Computed values

Crystal & Space group & Functional & Magnetic moment [μB/atom] \\
\hline
Mn$_{2}$PaO$_{6}$ & I4/mmm, no. 139 & r2SCAN+U & 0.00 \\
La$_{5}$Si$_{2}$Bi$_{2}$ & Cmce, no. 64 & r2SCAN+rVV10 & 0.25 \\